{"formula": "ordered NiGe0.25Si0.75", "sg": "Pm", "case": "applied [100]–[001] shear of +2.25%", "xc": "DFT-PBE", "mean density of states in a window of roughly ±0.2 eV centred on EF [states/eV per atom]": 0.301, "total energy per atom referenced to zero strain [meV atom⁻¹]": 2.495, "τ [GPa]": 2.799}
{"formula": "Co2FeAl", "sg": "P4/mmm", "xc": "DFT-PBE", "remark": "doubtful", "mean density of states in a window of roughly ±0.2 eV centred on EF [states/eV per atom]": 0.286, "spin polarization around the Fermi energy [%]": 40.20}